## bare Ru(0001), band of the skeletal bend at N bonded to two C and two Ru (mixed with the rock of CH3 bonded to N; symmetric Ru-N stretch of N bonded to two C and two Ru; the highest in wavenumber of 3 such; one mode per cell) at the reacting site before the step NMe2* + H* → HNMe2 (earlier: HNMe2 dissociates at a bond to H), 1.0 nm² cell
rev-vdW-DF2 results
remark: such values missed their lab check in r2SCAN+rVV10
harmonic wavenumber: 503 cm-1

## wolfram (W) (Im-3m), compression ∥ [110], all other σ_ij = 0
r2SCAN meta-GGA results
volume change (at 11.2% compressive strain): -2.4 %
volume change (at 12% compressive strain): -2.3 %
volume change (at 12.5% compressive strain): -2.1 %
volume change (at 13% compressive strain): -1.8 %
volume change (at 14% compressive strain): -0.9 %